First-principles data

We ran transition-state theory on r2SCAN+rVV10 on the reaction [C4H9S]* + Ta(NMe2)5 → NMe2* + [C4H9S]Ta(NMe2)4 (Ta(NMe2)5 = pentakis(dimethylamido)tantalum) at a full inhibitor layer of butanethiol (bound by BuSH → C4H9S* + ½ H2; 6.1 per nm²) on bare Cu(111) surface (1.48 nm² cell, gas at 10 Pa) (remark: not checked against measurements; a surface atom is drawn up, over an unknown barrier; an inhibitor lifts off the surface, over an unknown barrier; from a constrained structure, not a true saddle; includes a rearrangement of the surface; the final products' energy is unknown; the top may be a constrained point on the way into the layer; with estimated vibrations) and found that its log10 of the site-normalised net rate (s⁻¹) at 150 °C, parallel reactions not considered is -36.5, its log10 of the site-normalised net rate (s⁻¹) at 250 °C, parallel reactions not considered is -29.9 and its log10 of the site-normalised net rate (s⁻¹) at 350 °C, parallel reactions not considered is -25.3.